Computed values

Formula & Space group & Case & Functional & Result \\
\hline
HfCoNiSi2(100) & #119 & film thickness 3.7 Å & PBEsol & electronic density of states near the Fermi level (within about 0.2 eV) 0.625 states/eV per atom \\
Pt & - & - & PBEsol & electronic density of states near the Fermi level (within about 0.2 eV) 1.874 states/eV per atom; mean Fermi speed 4.134 10⁵ m/s \\
CuO & P42/mmc & (101) surface, 10.1 Å film & r²SCAN & electronic density of states near the Fermi level (within about 0.2 eV) 0.578 states/eV per atom \\
Ge5Si3C2(11-20) & #160 & film thickness 7.2 Å & PBE+D3 & electronic density of states near the Fermi level (within about 0.2 eV) 0.294 states/eV per atom \\
tetragonal Fe2B(101) & #140 & film thickness 4.8 Å & LDA & electronic density of states near the Fermi level (within about 0.2 eV) 0.835 states/eV per atom; DOS spin polarization near EF -41.52 %; maximum local spin moment 2.608 μ_B \\
NbMo5 & #65 & - & PBEsol & electronic density of states near the Fermi level (within about 0.2 eV) 0.522 states/eV per atom \\
RhPt(101) & #123 & film thickness 6.8 Å & PBE & electronic density of states near the Fermi level (within about 0.2 eV) 2.234 states/eV per atom \\
MgAl5 & - & (010)-oriented slab, slab thickness ca. 7 Å, Miller indices {110} referred to the underlying cubic lattice & LDA & electronic density of states near the Fermi level (within about 0.2 eV) 0.471 states/eV per atom \\